DFT results

LaScCu2Si2 (P-3m1) was studied in r2SCAN meta-GGA, where its field gradient Vzz (Si) equals 1.13 ×10²¹ V/m² and its field gradient's asymmetry (Si) equals 0.00.
K2Ca4Si8O21 (P-1) was studied in r2SCAN meta-GGA, where its elastic constant (C45) equals -4.7 GPa, its elastic constant (C46) equals -0.4 GPa and its elastic constant (C56) equals 2.1 GPa.
KLi3Fe(C2O4)3 (C2/c) was studied in r²SCAN+U, where its electron density of states mass equals 6.7 m_e, its effective density of conduction states at 300 K equals 4.4e+20 per cm³, its distance to the next conduction band of its spin equals 0.00 eV, its distance to the conduction bottom of the other spin equals 0.02 eV, its hole density of states mass equals 22 m_e and its effective density of valence states at 300 K equals 2.5e+21 per cm³.
Zr2CoRh (Pmn21) was studied in r2SCAN meta-GGA, where its elastic constant (C11) equals 206 GPa, its elastic constant (C12) equals 106 GPa, its elastic constant (C13) equals 135 GPa, its elastic constant (C22) equals 161 GPa, its elastic constant (C23) equals 126 GPa and its elastic constant (C33) equals 204 GPa.